Calculated properties

We ran B2GP-PLYP-D3(BJ)//ωB97X-D3(BJ) on the gas-phase ion-pair formation e⁻ + BMeF → BF⁺ + CH3⁻ + e⁻ (remark: not checked against measurements) and found that its Eth (thermochemical, 0 K) is 13.10 eV.
When the reaction WCl2(NH2)(g) + e⁻ → WCl(NH2)⁺(g) + Cl⁻(g) + e⁻ is calculated with PBE0-D3(BJ)//ωB97X-D3(BJ) (remark: not checked against measurements), the Eth (thermochemical, 0 K) is 8.37 eV.
When the gas-phase dissociative ionization e⁻ + CCl3I → CCl3 + I⁺ + 2 e⁻ is calculated with ωB97M-V//ωB97X-D3(BJ), the Eth (thermochemical, 0 K) is 11.88 eV.
We ran r2SCAN-D4//ωB97X-D3(BJ) on the gas-phase dissociative ionization e⁻ + Ir(CO)(N2) → Ir(CO) + N2⁺ + 2 e⁻ (remark: not checked against measurements) and found that its Eth (thermochemical, 0 K) is 16.86 eV.
We ran r2SCAN-D4//ωB97X-D3(BJ) on the reaction GeO(OH)2(g) + e⁻ → Ge(OH)2⁺(g) + O⁻(g) + e⁻ (remark: not checked against measurements) and found that its Eth (thermochemical, 0 K) is 11.62 eV.
We ran r2SCAN-D4//ωB97X-D3(BJ) on the gas-phase dissociative ionization e⁻ + W(NtBu) → W⁺ + NtBu + 2 e⁻ (remark: not checked against measurements) and found that its Eth (thermochemical, 0 K) is 12.80 eV.
When the gas-phase dissociative electron attachment e⁻ + TeCl(NMe2) → TeCl + NMe2⁻ is calculated with r2SCAN-D4//ωB97X-D3(BJ) (remark: not checked against measurements), the Eth (thermochemical, 0 K) is 1.39 eV.
We ran B2GP-PLYP-D3(BJ)//ωB97X-D3(BJ) on the polar dissociation of an isolated CoBr(CO)2 molecule to CoBr(CO)⁻ and CO⁺ by electron impact (remark: not checked against measurements) and found that its Eth (thermochemical, 0 K) is 13.67 eV.
When dissociative electron capture by gaseous Ge2H6 to give GeH2(GeH3) + H⁻ is calculated with r2SCAN-D4//ωB97X-D3(BJ) (remark: not checked against measurements), the Eth (thermochemical, 0 K) is 2.69 eV.
When the reaction Pd(OH)(g) + e⁻ → Pd⁻(g) + OH(g) is calculated with B2GP-PLYP-D3(BJ)//ωB97X-D3(BJ) (remark: not checked against measurements), the Eth (thermochemical, 0 K) is 1.75 eV.
We ran B2GP-PLYP-D3(BJ)//ωB97X-D3(BJ) on the gas-phase dissociative electron attachment e⁻ + FeCpH → FeCp + H⁻ (remark: not checked against measurements; a ground state's spin is unsure) and found that its Eth (thermochemical, 0 K) is 2.54 eV.
We ran B2GP-PLYP-D3(BJ)//ωB97X-D3(BJ) on the electron-attachment-induced fragmentation of vapor-phase RhCl(CO) into Rh(CO)⁻ and neutral Cl (remark: not checked against measurements; a ground state's spin is unsure) and found that its Eth (thermochemical, 0 K) is 1.57 eV.
We ran r2SCAN-D4//ωB97X-D3(BJ) on the gas-phase electron-impact dissociative ionization e + NiCl2(NH3) → NiCl2⁺ + NH3 + 2e (remark: not checked against measurements; a ground state's spin is unsure) and found that its Eth (thermochemical, 0 K) is 12.52 eV.
We ran r2SCAN-D4//ωB97X-D3(BJ) on the appearance of I⁺ from gaseous CClI under electron impact (co-products: CCl + 2 e⁻) and found that its Eth (thermochemical, 0 K) is 12.40 eV.
When the gas-phase dissociative ionization e⁻ + ZnMe2(PMe3) → ZnMe2 + PMe3⁺ + 2 e⁻ is calculated with B2GP-PLYP-D3(BJ)//ωB97X-D3(BJ) (remark: not checked against measurements), the Eth (thermochemical, 0 K) is 7.98 eV.
We ran ωB97M-V//ωB97X-D3(BJ) on the electron-attachment-induced fragmentation of vapor-phase RuOF3 into RuF3⁻ and neutral O (remark: not checked against measurements) and found that its Eth (thermochemical, 0 K) is 0.74 eV.